Simulation summary

Within HSEsol, a (110) film of PdNi4 (about 8 Å thick ({210} on the underlying cubic axes)) is found to have a magnetic moment of 0.78 μB/atom. CoPd2PtNi8B4 (Cm) was studied in r2SCAN meta-GGA, where its magnetic moment equals 0.14 μB/atom. Within GGA-PBEsol, Ti5MnPt6 (Immm) is found to have a magnetic moment of 0.10 μB/atom. Within r2SCAN meta-GGA, a K2VBr6(001) slab (C2/m) (11.8 Å film) is found to have a magnetic moment of 0.11 μB/atom. Ba3SrCu2Si4O14 (Cm) was studied in r2SCAN0, where its magnetic moment equals 0.08 μB/atom. Within HSE06 hybrid DFT, HfMnO4 (P2/c) (remark: not the ground state) is found to have a magnetic moment of 0.50 μB/atom. Within v2-sregTM, Zr3VN4 (Pm-3m) (remark: not the ground state) is found to have a magnetic moment of 0.30 μB/atom. CoIrAl2O8 (Immm) was studied in r2SCAN+rVV10, where its magnetic moment equals 0.16 μB/atom. A sheet of VSe2 (P63/mmc) (4 layers) was studied in rVV10, where its magnetic moment equals 0.28 μB/atom. The (11-20) surface of UAuSn (P63/mmc) (7.5 Å film) was studied in DFT-LDA, where its magnetic moment equals 0.94 μB/atom. A 2D form of Zr3VSe8 (R-3m) (1 layer) was studied in HSE06+D3(BJ) (remark: doubtful: the cells may be in different spin or electronic states, so their differences needn't come from the stated change), where its magnetic moment equals 0.08 μB/atom. a VMn2Zn(110) slab (P4/mmm) (4.1 Å film) was studied in DFT-LDA (remark: doubtful), where its magnetic moment equals 0.83 μB/atom. Co3NiAu2Cu2N2 (Fmmm) was studied in TASK, where its magnetic moment equals 0.52 μB/atom. Fe5W3B8 (C2) was studied in r2SCAN meta-GGA, where its magnetic moment equals 0.68 μB/atom. Experimentally, Fe2O3 (R-3c) has a saturation moment per atom of 0.002 μB (α (hematite), in a saturating field, along perpendicular to [111], weak ferromagnetic moment of canted antiferromagnet). Within r2SCAN meta-GGA, Fe2O3 (R-3c) is found to have a magnetic moment of 1.24 μB/atom. Within r2SCAN+rVV10, a 2D form of MnAsS4 (C2/m) (1 layer) is found to have a magnetic moment of 0.39 μB/atom. Fe6InGaB (P-6) was studied in HSE06 hybrid DFT, where its magnetic moment equals 1.84 μB/atom. Within r2SCAN meta-GGA, a tetragonal Sr2FeReO6(100) slab (11.0 Å film) (remark: doubtful) is found to have a magnetic moment of 0.30 μB/atom. Within GGA-PBEsol, a beta-RbCrCl3(100) slab (6.0 Å film) (remark: not the ground state) is found to have a magnetic moment of 0.80 μB/atom. Within GGA-PBEsol, RhCo (P2/m) is found to have a magnetic moment of 0.97 μB/atom. NaRhF6 (Fm-3m) was studied in DFT-LDA, where its magnetic moment equals 0.25 μB/atom. a CuV2O6(110) slab (P-1) (9.6 Å film) was studied in HISS, where its magnetic moment equals 0.11 μB/atom. a thortveitite-type Mn2As2O7(110) slab (10.4 Å film) was studied in PBEsol+SOC (remark: not the ground state), where its magnetic moment equals 0.91 μB/atom. Within HSE06 hybrid DFT, Cu4ZnCoPb2Se8 (Amm2) is found to have a magnetic moment of 0.15 μB/atom.